First-principles data

## amorphous phase of In-Ga-Zn-O with 2:3:1 cation stoichiometry, O atom (bonded to 1 In, 2 Ga and 1 Zn; 3.53 Å from the defect) at interstitial H (charge -1; as a hydroxyl; nearest metals Ga at 2.5 Å, In at 2.7 Å, In at 2.8 Å, In at 3.0 Å and Ga at 3.0 Å)
r2SCAN results
remark: not checked against measurements; a learned potential made the glass; it may ionize in a larger cell; metals trap two of the electrons, and in HSE06 such forms are almost never as stable as charge +1; without the cell's charged background, about 0.2 eV higher per unit of positive charge; with the core hole its sign may differ
initial-state O 1s binding-energy shift (relative to its element's mean in the defect-free film): -0.36 eV
initial-state O 1s binding-energy shift (relative to the same atom without the defect): 0.26 eV

## amorphous phase of In-Ga-Zn-O with 1:4:1 cation stoichiometry, O atom (bonded to 1 In and 2 Ga; 2.98 Å from the defect) at interstitial H (charge -1; as H on metal; nearest metals Ga at 1.6 Å, Ga at 1.8 Å, Zn at 2.8 Å, Ga at 3.1 Å and In at 3.2 Å)
r2SCAN results
remark: not checked against measurements; a learned potential made the glass; usually not the lowest form at this charge; without the cell's charged background, about 0.2 eV higher per unit of positive charge; with the core hole its sign may differ
initial-state O 1s binding-energy shift (relative to its element's mean in the defect-free film): -0.07 eV
initial-state O 1s binding-energy shift (relative to the same atom without the defect): -0.10 eV

## non-crystalline Ga-Zn oxide of metal composition Ga:Zn = 5:1, O atom (bonded to 2 Ga and 2 Zn; 3.72 Å from the defect) at interstitial H (charge +1; as a hydroxyl; nearest metals Ga at 2.4 Å, Ga at 2.4 Å, Ga at 2.4 Å, Ga at 2.5 Å and Ga at 2.9 Å)
r2SCAN results
remark: not checked against measurements; a learned potential made the glass; without the cell's charged background, about 0.2 eV higher per unit of positive charge; with the core hole its sign may differ
initial-state O 1s binding-energy shift (relative to its element's mean in the defect-free film): 0.24 eV
initial-state O 1s binding-energy shift (relative to the same atom without the defect): 0.11 eV

## amorphous Ga-Zn oxide (Ga:Zn = 1:1), O atom (bonded to 1 Ga and 2 Zn; 3.34 Å from the defect) (the higher in shift of 2 such) at an O vacancy (charge 0; the missing O was bonded to 1 Ga and 3 Zn; nearest metals Zn at 1.5 Å, Zn at 1.6 Å, Zn at 1.9 Å, Ga at 1.9 Å and Zn at 3.7 Å)
r2SCAN results
remark: not checked against measurements; a learned potential made the glass; with the core hole its sign may differ
initial-state O 1s binding-energy shift (relative to its element's mean in the defect-free film): -0.09 eV
initial-state O 1s binding-energy shift (relative to the same atom without the defect): -0.03 eV

## amorphous phase of In-Ga-Zn-O with 4:1:1 cation stoichiometry, O atom (bonded to 4 In; 3.53 Å from the defect) at an O vacancy holding one H (charge +1; as H on metal; the missing O was bonded to 4 In; nearest metals In at 2.1 Å, In at 2.2 Å, In at 2.3 Å, In at 2.8 Å and In at 3.8 Å)
r2SCAN results
remark: not checked against measurements; a learned potential made the glass; without the cell's charged background, about 0.2 eV higher per unit of positive charge; with the core hole its sign may differ
initial-state O 1s binding-energy shift (relative to its element's mean in the defect-free film): -0.11 eV
initial-state O 1s binding-energy shift (relative to the same atom without the defect): 0.02 eV

## amorphous In-Zn oxide (In:Zn = 5:1), O atom (bonded to 4 In; 3.52 Å from the defect) at interstitial H (charge -1; as H on metal; nearest metals Zn at 1.7 Å, In at 2.2 Å, In at 2.4 Å, Zn at 3.1 Å and In at 3.1 Å)
r2SCAN results
remark: not checked against measurements; a learned potential made the glass; usually not the lowest form at this charge; includes a lasting rearrangement of the glass; without the cell's charged background, about 0.2 eV higher per unit of positive charge; with the core hole its sign may differ
initial-state O 1s binding-energy shift (relative to its element's mean in the defect-free film): 0.34 eV
initial-state O 1s binding-energy shift (relative to the same atom without the defect): -0.04 eV